Simulation summary

formula	symmetry	system	method	result
pre-perovskite lead titanate	I4/m, #87	+1.5% biaxial strain in the (001) plane	GGA-PBE	strain energy per atom 1.613 meV/atom; direction-averaged in-plane stress σip (positive for tension) 1.099 GPa
C4 Si3 Ta1	P3m1, #156	+3% uniaxial strain along [11-20], other dimensions held	PET-MAD-S 1.6 (machine-learned potential)	strain energy per atom 12.68 meV/atom; tension-positive uniaxial stress 11.71 GPa